Computed values

r2SCAN meta-GGA run on LiZn2GaO4 (space group Pc) finished: average volume per atom = 11.2 Å³/atom
r²SCAN+rVV10 run on KLaPt4 (space group F-43m) finished: average volume per atom = 19.4 Å³/atom
DFT-LDA run on NaBaThF7 (space group P21/m) finished: average volume per atom = 14.1 Å³/atom
r2SCAN meta-GGA run on CsCaHfF7 (space group Pbcm) finished: average volume per atom = 17.1 Å³/atom
GGA-PBE run on SrTaSbO6 (space group P312) finished: average volume per atom = 15.0 Å³/atom
r²SCAN+rVV10 run on CaThIr (space group Cmcm) finished: average volume per atom = 29.4 Å³/atom
r2SCAN meta-GGA run on InAlO3 (space group R3c) finished: average volume per atom = 10.2 Å³/atom
r²SCAN+rVV10 run on Ta2NbCl7 (space group I4/mmm) finished: average volume per atom = 24.0 Å³/atom